HSE06 predicts that a (101) film of V8Pt (about 11 Å thick ({310} on the underlying cubic axes), with Ta for the outermost V) (remark: doubtful: this k-mesh is coarse for a metal) has a WF of 3.83 eV.
r2SCAN+rVV10 gives the (11-20) surface of Zr2O (space group #164) (d_slab = 4.9 Å) a WF of 3.19 eV.
TM gives the (1 1 0) surface of Y2ZnIn (space group #225) (d_slab = 7.7 Å) a WF of 3.74 eV.
r2SCAN gives the (1 1 0) surface of Y5Zn (space group #123) (d_slab = 5.0 Å) a WF of 2.87 eV.
HSE06 gives the (11-20) surface of YPd2ZnGa2 (space group #164) (d_slab = 8.5 Å) a WF of 4.26 eV.
r2SCAN gives the (11-20) surface of Sn3Ge4C (space group #156) (d_slab = 8.1 Å) a WF of 4.65 eV.
vdW-DF3-opt1 gives the (110) surface of Hf3Zr2C5 (space group I4/mmm) (9.3 Å film) a WF of 4.20 eV.
LDA predicts that the (10-11) surface of ScAl2Si2 (space group P-3m1) (9.3 Å film) has a WF of 3.92 eV.
HSE12 predicts that the (1 1 0) surface of Ni3Ga2Al (space group #123) (d_slab = 8.1 Å) (remark: doubtful) has a WF of 4.80 eV.
v2-sregTM gives the (111) surface of V (space group Fd-3m) (9.9 Å film) a WF of 4.66 eV. Experimentally, V (Im-3m) has a work function of 4.3 eV (bulk).
v2-sregTM gives the (11-20) surface of BaSrPdAl (space group R3m) (6.6 Å film) a WF of 2.68 eV.
LDA predicts that a two-dimensional structure of W2ReS6 (space group #8) (layer count 2) has a WF of 4.22 eV.
MS-PBEl predicts that the (1 0 1) surface of Ti4Pd (space group #139) (d_slab = 9.1 Å) has a WF of 3.18 eV.
r2SCAN gives the (100) surface of RuBiSb (space group P21/c) (11.4 Å film) a WF of 4.36 eV.
HSE06 gives the (11-20) surface of SrRuGe3 (space group #194) (d_slab = 6.1 Å) a WF of 4.40 eV.
HSEsol predicts that the (0 0 1) surface of TaNi6Cu5 (space group #10) (d_slab = 6.1 Å) has a WF of 4.70 eV.
PBEsol predicts that the (1 0 0) surface of Sr2NiO3Cl (space group #129) (d_slab = 5.7 Å) has a WF of 4.21 eV.
vdW-DF-cx gives the (1 1 0) surface of YScCu2 (space group #123) (d_slab = 9.4 Å) a WF of 3.41 eV.
r2SCAN predicts that the (10-10) surface of HfV2B6 (space group #191) (d_slab = 4.6 Å) has a WF of 5.37 eV.
LDA gives the (10-10) surface of Zr2Ge (space group #189) (d_slab = 12.8 Å) a WF of 3.91 eV.
r2SCAN gives a (110) thin film of ZrAuZn2 (thickness ≈ 9 Å) a WF of 4.25 eV.
PBEsol predicts that the (0 0 1) surface of Y4CoPd (space group #15) (d_slab = 10.2 Å) has a WF of 3.03 eV.
HSE06 predicts that the (1 0 0) surface of TiNi5Cu2 (space group #139) (d_slab = 3.6 Å) has a WF of 4.63 eV.
r2SCAN+rVV10 predicts that the (10-10) surface of lithium indium selenide (space group #166) (d_slab = 11.2 Å) has a WF of 5.53 eV.
MS1 gives the (10-11) surface of Mn3Fe (space group #194) (d_slab = 11.5 Å) a WF of 4.49 eV.
r2SCAN predicts that the (010) surface of TiAg2Cu3Al4 (space group Cm) (8.3 Å film) has a WF of 4.30 eV.
PBEsol gives the (10-10) surface of EuCdSn (space group #186) (d_slab = 16.9 Å) a WF of 4.37 eV.
r2SCAN gives the (11-20) surface of dimolybdenum carbide (space group #166) (d_slab = 8.9 Å) a WF of 3.99 eV. When Mo2C (phase not stated) is measured, the work function is 4.74 eV.
PBEsol predicts that the (1 0 0) surface of Ni7GaAs2 (space group #139) (d_slab = 5.4 Å) (remark: doubtful: the cells may differ in a second way, such as a distortion that only some of them made, so their differences needn't come from the stated change) has a WF of 4.62 eV.
mBEEF predicts that the (110) surface of YSc2Cu (space group Cmcm) (8.5 Å film) has a WF of 3.38 eV.
PBEsol gives the (1 1 0) surface of CrIr2Zn (space group #123) (d_slab = 5.8 Å) (remark: doubtful) a WF of 5.01 eV.
PBEsol gives the (1 1 1) surface of SmTl3 (space group #221) (d_slab = 8.2 Å) a WF of 3.43 eV.